{"compound": "2×1-reconstructed Si(001) with all other surface sites terminated by H", "system": "reaction Si3H8(g) → Si3H7* + H* (dissociative adsorption) at the two atoms of one dimer (bare Si and bare Si), A_cell = 2.36 nm²", "method": "transition-state theory on RPBE//r2SCAN+rVV10", "remark": "r2SCAN+rVV10 missed its lab check on barriers", "log10 of the rate of crossing the barrier in s⁻¹ (from the gas at 1 Torr, per free site, 400 °C)": -3.5, "log10 of the rate of crossing the barrier in s⁻¹ (from the gas at 1 Torr, per free site, 600 °C)": -2.7, "log10 of the rate of crossing the barrier in s⁻¹ (from the gas at 1 Torr, per free site, 800 °C)": -2.1, "log10 of the rate of crossing the barrier in s⁻¹ (from the gas at 1 Torr, per free site, 1000 °C)": -1.7}